| compound | symmetry | system | functional | remark | result |
|---|---|---|---|---|---|
| tetragonal Ta₄N₅ | I4/m | Se-on-N substitution (Se_N) (5-fold site), 1/20 substitution | HSE06 | doubtful: it includes the strain energy of another functional's geometry | substitution energy 4.1 eV |
| tetragonal BaCaMn₂O₅ | P4/mmm | Bi-on-Ca substitution (Bi_Ca), 1/4 substitution | r2SCAN | not the ground state | density of states within about 0.4 eV of the Fermi level 0.174 states/eV per atom; spin polarisation near the Fermi level 99.80 %; net spin moment of the cell 33 μB; largest spin moment on one atom 3.530 μB |
| La4Ag2O | I4/mmm | (100) surface, 12.4 Å film | r2SCAN | - | surface energy 0.9 J/m2 |
| orthorhombic CoPt₅ | Cmmm | - | HSE03 | - | net moment 0.7 μB/atom |
| tetragonal Cs₂UO₄ (caesium uranate) | I4/mmm | (100) surface, 6.6 Å thick layer | r2SCAN+D3(BJ)-ATM | - | ionization energy 3.2 eV |
| tetragonal In₂AlPAs₂ | I4̄m2 | (100) surface, 8.3 Å thick layer | PBEsol | - | ionization energy 5.1 eV |
| NiSe2V2O10 | P-1 | neutral Ni interstitial, 30-atom cell, from the pure elements | PBEsol | doubtful | defect formation energy 0.9 eV |
| monoclinic barium iridium trioxide | C2/m | Cu-on-Ir substitution (Cu_Ir) (site 2 of 4), 1/6 substitution | r2SCAN | - | substitution energy 0.3 eV |